DFT results

According to r2SCAN+rVV10, a Si atom (bonded to N and 3 C) of intact adsorbed SiMe3(NEt2) on bare Ru(0001) (coverage 0.99 per nm²) has a Si-N bond distance of 1.82 Å, a distance from Si to its nearest bonded C neighbour of 1.86 Å, a maximum bond distance r_max(Si–C) of 1.88 Å and a height h above the top non-H atom of the adsorbate-free slab of 3.5 Å.

According to r2SCAN+rVV10, a Si atom (bonded to N and 3 C) of intact adsorbed SiMe3(NMe2) on adsorbate-free Ir(111) (surface coverage 0.98 nm⁻²) has a Si-N bond distance of 1.85 Å, a distance from Si to its nearest bonded C neighbour of 1.86 Å, a maximum bond distance r_max(Si–C) of 1.88 Å and a height h above the top non-H atom of the adsorbate-free slab of 3.5 Å.

At the r2SCAN+rVV10 level, a Si atom (bonded to N and 3 C) of intact adsorbed SiMe3(NMe2) on clean TiN(100) (surface coverage 0.86 nm⁻²) shows a Si-N bond distance of 1.79 Å, a distance from Si to its nearest bonded C neighbour of 1.87 Å, a maximum bond distance r_max(Si–C) of 1.88 Å and a height h above the top non-H atom of the adsorbate-free slab of 3.3 Å.

According to r2SCAN+rVV10, a surface Si atom (bonded to N and 2 Si, and to O of the adsorbate; 1.5 Å below the adsorbate-free surface's top heavy atom) beside reacted acetylacetone (enol) (inserted into a surface Si-Si bond) on Si(100)-(2×1) with every dimer capped by one NH2 and one H, the NH2 groups aligned on one side of the row (surface coverage 0.85 nm⁻²) (remark: other products may be lower) has a Si-N bond distance of 1.71 Å, a d_Si-Si of 2.36 Å and a silicon–oxygen bond distance to the adsorbate of 1.67 Å.

At the r2SCAN+rVV10 level, a Si atom (in Cl4H2NSi2; bonded to N, Cl and Si, and to N of the surface) of the adsorbed product of the step N-Si(SiCl3)Cl2* + NH3 → N-Si(SiCl3)Cl(NH2)* + HCl (earlier: Si2Cl6 binds at N-H and loses Cl as HCl; SiCl3 = trichlorosilyl) on β-Si3N4 (0001) with surface densities of 6.0 nm⁻² for NH2 and 6.0 nm⁻² for NH (surface coverage 0.67 nm⁻²) (remark: the product may have lower forms) shows a Si-N bond distance of 1.69 Å, a Si-Cl bond distance of 2.09 Å, a d_Si-Si of 2.35 Å, a silicon–nitrogen bond distance to the surface of 1.69 Å and a height h above the top non-H atom of the adsorbate-free slab of 1.7 Å.

At the r2SCAN+rVV10 level, a Si atom (bonded to N and 3 C) of intact adsorbed SiMe3(NMe2) on α-cristobalite SiO2(101) with 4.9 F per nm² (coverage 0.61 per nm²) shows a Si-N bond distance of 1.85 Å, a distance from Si to its nearest bonded C neighbour of 1.86 Å, a maximum bond distance r_max(Si–C) of 1.87 Å and a height h above the top non-H atom of the adsorbate-free slab of 1.9 Å.

According to r2SCAN+rVV10, a Si atom (bonded to N and 3 C; one of 2 alike) of intact adsorbed SiMe3(NHSiMe3) on hydroxylated monoclinic HfO2(-111), with 2.3 terminal OH and 2.3 bridging OH per nm² (coverage 0.76 per nm²) has a Si-N bond distance of 1.81 Å, a distance from Si to its nearest bonded C neighbour of 1.87 Å, a maximum bond distance r_max(Si–C) of 1.88 Å and a height h above the top non-H atom of the adsorbate-free slab of 1.8 Å.

At the r2SCAN+rVV10 level, a Si atom (bonded to 3 N and C) of gaseous tris(dimethylamino)(methyl)silane (SiMe(NMe2)3) (isolated gas-phase molecule) shows a Si-N bond distance of 1.72 Å and a Si-C bond distance of 1.87 Å.